Relaxed structures from a DFT study of NiCp(NO) adsorbed on Ni/Si-terminated NiSi(111) precovered with 2.6 N(CH3)2 per nm²

They can include metastable forms and reference structures, such as a clean host or a free molecule. Learned potentials proposed many of the starting structures, and made any amorphous part.

A slab (C6H18N3Ni42Si48), relaxed in rev-vdW-DF2 with the first 51 atoms held:
117
Lattice="12.2077 0 0 -3.6401 9.4845 0 0 0 27.5" pbc="T T F"
Si 10.925 0.632 6
Si 5.643 3.794 6
Si 0.36 6.955 6
Ni 10.224 2.833 6.214
Ni 4.942 5.995 6.214
Ni -0.341 9.156 6.214
Si 5.426 0.475 6.349
Si 0.144 3.637 6.349
Si 7.069 6.798 6.349
Si 1.746 1.488 6.425
Si 8.671 4.65 6.425
Si 3.389 7.811 6.425
Ni 3.874 2.291 6.56
Ni -1.409 5.453 6.56
Ni 5.516 8.614 6.56
Si 8.455 1.331 6.774
Si 3.172 4.492 6.774
Si -2.11 7.654 6.774
Ni 6.365 2.25 7.511
Ni 1.083 5.412 7.511
Ni 8.008 8.573 7.511
Ni -0.119 1.743 7.78
Ni 6.806 4.905 7.78
Ni 1.523 8.066 7.78
Si 9.998 2.662 8.517
Si 4.716 5.824 8.517
Si -0.567 8.985 8.517
Ni 2.372 1.702 8.731
Ni 9.297 4.863 8.731
Ni 4.015 8.025 8.731
Si 6.102 0.357 8.942
Si 4.499 2.505 8.866
Si 0.82 3.518 8.942
Si -0.783 5.667 8.866
Si 7.745 6.68 8.942
Si 6.142 8.828 8.866
Ni 8.229 1.16 9.077
Ni 2.947 4.321 9.077
Ni -2.336 7.483 9.077
Si 0.603 0.2 9.291
Si 7.528 3.361 9.291
Si 2.246 6.522 9.291
Ni 10.721 1.119 10.028
Ni 5.438 4.28 10.028
Ni 0.156 7.441 10.028
Ni 4.236 0.612 10.296
Ni -1.046 3.773 10.296
Ni 5.879 6.934 10.296
Si 2.147 1.531 11.033
Si 9.072 4.692 11.033
Si 3.789 7.854 11.033
Ni 6.737 0.553 11.215
Ni 1.429 3.735 11.241
Ni 8.336 6.889 11.264
Si 8.873 1.364 11.448
Si 3.588 4.521 11.428
Si -1.716 7.665 11.414
Si 6.784 8.714 11.447
Si 5.175 2.366 11.504
Ni 7.323 3.146 11.543
Si -0.12 5.545 11.457
Ni 0.384 0.006 11.565
Ni 2.032 6.334 11.562
Si -0.319 2.223 11.76
Si 6.582 5.364 11.778
Si 1.329 8.55 11.791
Ni -0.781 9.459 12.529
Ni 4.46 6.33 12.638
Ni 9.728 3.102 12.752
Ni -2.014 5.778 12.836
Ni 3.271 2.604 12.851
Ni 4.93 8.992 12.89
Si 6.548 0.325 13.602
Si 1.229 3.444 13.616
Ni 0.443 5.704 13.646
Si 8.142 6.55 13.624
Ni 7.431 8.795 13.615
Ni 5.708 2.547 13.738
Si 7.782 3.401 13.85
Si 0.966 0.033 13.928
Ni -0.462 1.826 13.914
Si 2.539 6.423 13.904
Si 4.156 4.381 14.008
Ni 6.325 5.087 13.952
Si -1.068 7.555 14.013
Ni 1.123 8.215 13.984
Si 4.183 0.919 14.267
Si 9.582 1.058 14.276
Si -1.1 4.135 14.3
Si 5.798 7.364 14.306
H 7.181 0.638 16.015
N 9.247 1.091 15.993
N -1.275 4.304 16.026
H 8.856 4.678 16.004
N 5.602 7.205 16.035
H 3.505 7.465 16.11
H 11.311 1.239 16.429
H 0.767 3.93 16.428
H 7.68 7.223 16.403
C 7.955 1.097 16.648
C 9.739 4.856 16.636
C 4.328 7.062 16.718
H 9.833 5.952 16.793
C 10.338 1.259 16.944
H 7.61 2.121 16.898
C -0.112 4.391 16.9
C 6.738 7.001 16.923
H 4.1 6.003 16.957
H 0.139 5.443 17.139
H 6.778 5.96 17.299
H 10.262 2.216 17.49
H 8.009 0.519 17.588
H 9.557 4.391 17.623
H 10.321 0.44 17.688
H 4.348 7.625 17.669
H -0.31 3.86 17.849
H 6.662 7.673 17.797
